Simulation summary

freestanding ZnO thin film with (10-10) orientation and 6 cation layers derived from the wurtzite structure (P63mc), 2×1 slab, coverage of 1 H2O per 34 Å² on each face by r2SCAN+rVV10 (remark: not checked against measurements) => change from the bulk in the spacing between cation layers 1 and 2 (counted from the surface, mean of both faces) -0.9 %, change from the bulk in the spacing between cation layers 2 and 3 (counted from the surface, mean of both faces) -0.2 %, change from the bulk in the spacing between cation layers 3 and 4 (counted from the surface, mean of both faces) -0.1 %
isolated slab with 2 metal-atom layers built from bulk P21/c Hf0.5Zr0.5O2 in the (111) orientation, Hf and Zr alternating plane by plane, 4 surface O swapped for 2 F apiece on each side of a cell of area 49 Å² by r2SCAN+rVV10 (remark: not checked against measurements; it may have no barrier to the lower form; only metastable) => change from the bulk in the spacing between cation layers 1 and 2 (counted from the face with the higher vacuum level) 0.4 %
a free-standing (001) film of 4 cation layers cut from monoclinic (P21/c) ZrO2, in-plane lattice relaxed, with areas as cut, bare by r2SCAN+rVV10 (remark: this method missed its lab check; the film left that phase as it relaxed, and what it became depends on the search) => change from the bulk in the spacing between cation layers 1 and 2 (counted from the surface, mean of both faces) -6.5 %, change from the bulk in the spacing between cation layers 2 and 3 (counted from the surface, mean of both faces) 10.5 %
unsupported (101) nanosheet comprising 8 cationic layers of orthorhombic Pca21-HfO2, c-axis polarization, substitution of 2 F for one O on both sides of the slab (2 per side, cell area 36 Å²) by r2SCAN+rVV10 (remark: not checked against measurements; it may have no barrier to the lower form; only metastable) => change from the bulk in the spacing between cation layers 1 and 2 (counted from the polarization's positive face) 0.8 %, change from the bulk in the spacing between cation layers 2 and 3 (counted from the polarization's positive face) -0.1 %, change from the bulk in the spacing between cation layers 3 and 4 (counted from the polarization's positive face) 0.1 %, change from the bulk in the spacing between cation layers 4 and 5 (counted from the polarization's positive face) 3.1 %, change from the bulk in the spacing between cation layers 5 and 6 (counted from the polarization's positive face) -0.3 %, change from the bulk in the spacing between cation layers 6 and 7 (counted from the polarization's positive face) 4.3 %
10-cation-layer unsupported (110) slab of anatase TiO2 (space group I41/amd), zero adsorbate coverage by r2SCAN+rVV10 (remark: this method missed its lab check) => change from the bulk in the spacing between cation layers 1 and 2 (counted from the surface, mean of both faces) -42.1 %, change from the bulk in the spacing between cation layers 2 and 3 (counted from the surface, mean of both faces) 26.4 %, change from the bulk in the spacing between cation layers 3 and 4 (counted from the surface, mean of both faces) -17.2 %, change from the bulk in the spacing between cation layers 4 and 5 (counted from the surface, mean of both faces) 13.9 %, change from the bulk in the spacing between cation layers 5 and 6 (counted from the surface, mean of both faces) -12.2 %